Simulation summary

r2SCAN+rVV10 gives P<sub>2</sub>Se<sub>6</sub>Zn<sub>2</sub> (R-3) a shear modulus of elasticity of 18 GPa and a Young modulus of 46 GPa.
DFT (r2SCAN) predicts that ZrBeB (P-6m2) has a shear modulus of elasticity of 161 GPa and a Young modulus of 371 GPa.
DFT (r2SCAN) gives Mg2BN2Cl (C2/m) a shear modulus of elasticity of 19 GPa and a Young modulus of 49 GPa.
DFT (r2SCAN) predicts that Na2CaAl2Si2B12 (I4/mmm) (no spin) has a shear modulus of elasticity of 72 GPa and a Young modulus of 178 GPa.
DFT (r2SCAN) gives AlCaSn (P6<sub>3</sub>/mmc) a shear modulus of elasticity of 33.6 GPa and a Young modulus of 81 GPa.
DFT (r2SCAN) predicts that B<sub>4</sub>NScY<sub>2</sub> (R3m) has a shear modulus of elasticity of 157 GPa and a Young modulus of 362 GPa.
r2SCAN+rVV10 gives KLiO<sub>5</sub>Si<sub>2</sub> (P2<sub>1</sub>) a shear modulus of elasticity of 37 GPa and a Young modulus of 88 GPa.
r2SCAN+rVV10 predicts that HfLiRbTe<sub>3</sub> (P2<sub>1</sub>/m) has a shear modulus of elasticity of 14 GPa and a Young modulus of 36 GPa.
DFT (r2SCAN) predicts that Au<sub>4</sub>Bi<sub>4</sub>Gd<sub>3</sub> (P-43m) has a shear modulus of elasticity of 21 GPa and a Young modulus of 56 GPa.
DFT (PBE) gives H<sub>2</sub>V<sub>2</sub>Zr (I-4) a shear modulus of elasticity of 66 GPa and a Young modulus of 174 GPa.
DFT (r2SCAN) predicts that B<sub>6</sub>Hf<sub>2</sub>Zr (P6<sub>3</sub>/mmc) has a shear modulus of elasticity of 246.6 GPa and a Young modulus of 558 GPa.
DFT (r2SCAN) predicts that MgMoN<sub>2</sub> (P6<sub>3</sub>/mmc) has a shear modulus of elasticity of 202.2 GPa and a Young modulus of 483 GPa.
r2SCAN+rVV10 gives AuI<sub>2</sub>Rb (I-42m) a shear modulus of elasticity of 5 GPa and a Young modulus of 14 GPa.
DFT (r2SCAN) gives CoNaSi (P4/nmm) a shear modulus of elasticity of 35 GPa and a Young modulus of 84 GPa.
r2SCAN+rVV10 predicts that Rb<sub>3</sub>STe<sub>2</sub> (P-62m) has a shear modulus of elasticity of 7 GPa and a Young modulus of 18 GPa.
DFT (r2SCAN) predicts that TaMo2B4 (Immm) has a shear modulus of elasticity of 215 GPa and a Young modulus of 528 GPa.
DFT (r2SCAN) predicts that Li<sub>3</sub>RhZn<sub>2</sub> (P4/mmm) (NSP calculation) has a shear modulus of elasticity of 24 GPa and a Young modulus of 58 GPa.
r2SCAN+rVV10 predicts that AgBiTe<sub>2</sub> (P3m1) has a shear modulus of elasticity of 12 GPa and a Young modulus of 33 GPa.
DFT (r2SCAN) gives L12 Al<sub>3</sub>Li a shear modulus of elasticity of 50 GPa and a Young modulus of 121 GPa.
DFT (r2SCAN) gives GdKO<sub>8</sub>Se<sub>2</sub> (P-3m1) a shear modulus of elasticity of 18 GPa and a Young modulus of 44 GPa.
DFT (r2SCAN) predicts that GaNi<sub>3</sub>Sb (P-6m2) has a shear modulus of elasticity of 70 GPa and a Young modulus of 182 GPa.
DFT (r2SCAN) gives AlMnSi (I4mm) a shear modulus of elasticity of 154 GPa and a Young modulus of 363 GPa.
DFT (r2SCAN) predicts that C14 LuTc<sub>2</sub> has a shear modulus of elasticity of 25 GPa and a Young modulus of 72 GPa.
r2SCAN+rVV10 predicts that Ag<sub>2</sub>O<sub>2</sub>Pd (Immm) has a shear modulus of elasticity of 21 GPa and a Young modulus of 61 GPa.